{"compound": "SnClF", "space_group": "P4/nmm", "method": "r²SCAN, of the electrons alone, at long wavelengths", "birefringence magnitude": 0.253, "n": 2.247}
{"compound": "orthorhombic Ge1 Pd1 S1", "space_group": "Pca2₁", "method": "r²SCAN, of the electrons alone, at long wavelengths", "birefringence magnitude": 0.282, "n": 4.641}
{"compound": "monoclinic Cd2 Hg1 Mg1 Te4", "space_group": "C2", "method": "r²SCAN, of the electrons alone, at long wavelengths", "birefringence magnitude": 0.854, "n": 2.949}
{"compound": "monoclinic Be1 O3 Th1", "space_group": "P2₁/m", "method": "r²SCAN, of the electrons alone", "birefringence magnitude": 0.060, "n": 2.011}
{"compound": "RbNaBr2", "space_group": "Fd-3m", "method": "r²SCAN, of the electrons alone, at long wavelengths", "birefringence magnitude": 0.000, "n": 1.618}
{"compound": "cubic perovskite cesium tin chloride", "method": "r²SCAN, of the electrons alone", "birefringence magnitude": 0.000, "n": 2.278}
{"compound": "PbSe", "space_group": "Cmcm", "method": "r²SCAN, of the electrons alone", "birefringence magnitude": 0.912, "n": 3.896, "observed": "PbSe (Fm-3m): refractive index = 4.7 (at 10600 nm, 298 K)"}
{"compound": "Tl2HfCl6", "space_group": "Fm-3m", "method": "r²SCAN, of the electrons alone, at long wavelengths", "birefringence magnitude": 0.000, "n": 1.940}
{"compound": "orthorhombic Au1 Na1 Te1", "space_group": "Pnma", "method": "r²SCAN, of the electrons alone, at long wavelengths", "birefringence magnitude": 0.604, "n": 2.646}
{"compound": "triclinic Hg1 S3 Sb1", "space_group": "P1̄", "method": "r²SCAN, of the electrons alone, at long wavelengths", "birefringence magnitude": 0.379, "n": 3.060}
{"compound": "cubic B6 O13 Zn4", "space_group": "I4̄3m", "method": "r²SCAN, of the electrons alone, at long wavelengths", "birefringence magnitude": 0.000, "n": 1.763, "observed": "refractive index = 1.7464 (at 589 nm)"}
{"compound": "orthorhombic Na2 P2 Si1", "space_group": "Ibam", "method": "r²SCAN, of the electrons alone, at long wavelengths", "birefringence magnitude": 0.469, "n": 2.457}
{"compound": "rhombohedral BaGeF₆ (barium hexafluorogermanate)", "space_group": "R3̄m", "method": "r²SCAN, of the electrons alone, at long wavelengths", "birefringence magnitude": 0.026, "n": 1.507}
{"compound": "monoclinic Ga1 In1 S2", "space_group": "Cm", "method": "r²SCAN, of the electrons alone", "birefringence magnitude": 0.332, "n": 2.587}
{"compound": "orthorhombic O4 Si1 Te1", "space_group": "Pnma", "method": "HSE06, of the electrons alone, at long wavelengths", "birefringence magnitude": 0.257, "n": 1.723}
{"compound": "MoO3·H2O", "space_group": "Cmc21", "method": "r²SCAN, of the electrons alone, at long wavelengths", "birefringence magnitude": 0.523, "n": 2.005}
{"compound": "CsCl-type thallium bromide", "space_group": "Pm3̄m", "method": "r²SCAN, of the electrons alone, at long wavelengths", "birefringence magnitude": 0.000, "n": 2.381, "observed": "refractive index = 2.338 (at 9980 nm, 318 K)"}
{"compound": "cubic BiTeI (bismuth telluroiodide)", "space_group": "F4̄3m", "method": "r²SCAN, of the electrons alone", "birefringence magnitude": 0.000, "n": 2.921}
{"compound": "monoclinic Cl4 Li2 Pd1", "space_group": "C2/m", "method": "r²SCAN, of the electrons alone, at long wavelengths", "birefringence magnitude": 0.236}
{"compound": "orthorhombic Cs1 Te3 Tl1", "space_group": "Imm2", "method": "r²SCAN, of the electrons alone, at long wavelengths", "birefringence magnitude": 1.669, "n": 3.530}
{"compound": "TlSr2AsTe4", "space_group": "Cm", "method": "r²SCAN, of the electrons alone, at long wavelengths", "birefringence magnitude": 0.303, "n": 3.276}
{"compound": "tetragonal Cs2 K8 O20 U5", "space_group": "I4/mmm", "method": "r²SCAN, of the electrons alone, at long wavelengths", "birefringence magnitude": 0.233, "n": 1.909}
{"compound": "fischesserite Ag₃AuSe₂", "method": "r²SCAN, of the electrons alone, at long wavelengths", "birefringence magnitude": 0.000, "n": 3.653}
{"compound": "monoclinic Ba2 C1 N1 O5 Re1", "space_group": "Pm", "method": "r²SCAN, of the electrons alone, at long wavelengths", "birefringence magnitude": 0.120, "n": 1.836}
{"compound": "PdSiSe", "space_group": "Pca21", "method": "r²SCAN, of the electrons alone, at long wavelengths", "birefringence magnitude": 0.125, "n": 4.651}
{"compound": "LaBiAl2O6", "space_group": "R3", "method": "HSE06, of the electrons alone, at long wavelengths", "birefringence magnitude": 0.045, "n": 2.187}
{"compound": "HgWO4", "space_group": "C2/c", "method": "HSE06, of the electrons alone, at long wavelengths", "birefringence magnitude": 0.231, "n": 2.040}
{"compound": "rhombohedral Cl12 Cs4 Ge3 Zn1", "space_group": "R3m", "method": "r²SCAN, of the electrons alone, at long wavelengths", "birefringence magnitude": 0.012, "n": 1.948}
{"compound": "orthorhombic BiSeBr (bismuth selenobromide)", "space_group": "Pnma", "method": "r²SCAN, of the electrons alone", "birefringence magnitude": 0.522, "n": 2.823}
{"compound": "CdAu2Se4", "space_group": "P-4", "method": "r²SCAN, of the electrons alone, at long wavelengths", "birefringence magnitude": 1.023, "n": 3.325}
{"compound": "HgC2N3", "space_group": "P-1", "method": "r²SCAN, of the electrons alone", "birefringence magnitude": 0.707, "n": 1.979}
{"compound": "Pb3Sb2Te2S4", "space_group": "R-3m", "method": "r²SCAN, of the electrons alone, at long wavelengths", "birefringence magnitude": 0.522, "n": 4.221}